Q: What does PET-MAD-S 1.6 (machine-learned potential) give for C2TeY4 (No. 166)?
A: The volume per atom is 23.2 Å3/atom.

Q: What does GFN1-xTB (tight binding) give for In3Ga2P5 (Cm)?
A: The volume per atom is 24.6 Å3/atom.

Task: estimate the r2SCAN result for CoMg2Sc2 (No. 139).
Answer: volume per atom 20.2 Å3/atom

Q: What does PBEsol give for Al3Au3La (No. 59)?
A: The volume per atom is 19.1 Å3/atom.

Q: What does HSE06 give for CsIn2O2Rb (No. 1)?
A: The volume per atom is 27.1 Å3/atom.

Task: estimate the r2SCAN result for HfPd2Si2W (No. 31).
Answer: volume per atom 15.1 Å3/atom

Task: estimate the PBEsol result for NiPdPtSi2 (No. 26).
Answer: volume per atom 13.1 Å3/atom

Q: What does PBEsol give for Ta2CuCo3Al3 (Amm2)?
A: The volume per atom is 13.3 Å3/atom.

Q: What does PET-OMat-S (machine-learned potential) give for Ga4MoVZr (No. 119)?
A: The volume per atom is 16.0 Å3/atom.

Q: What does PBEsol give for AgCo4MnTe8 (No. 216)?
A: The volume per atom is 22.3 Å3/atom.

Task: estimate the PBEsol result for Al5NiSc3 (No. 189).
Answer: volume per atom 17.3 Å3/atom

Task: estimate the r2SCAN result for GeN2OTi4 (No. 38).
Answer: volume per atom 11.3 Å3/atom

Task: estimate the PBEsol result for GaLa3Si (No. 11).
Answer: volume per atom 26.1 Å3/atom

Task: estimate the HSE06 result for CoTaV (No. 125).
Answer: volume per atom 13.8 Å3/atom

Task: estimate the r2SCAN result for La2CoMnO6 (R-3).
Answer: volume per atom 11.6 Å3/atom

Q: What does r2SCAN give for AuPt (No. 194)?
A: The volume per atom is 16.3 Å3/atom.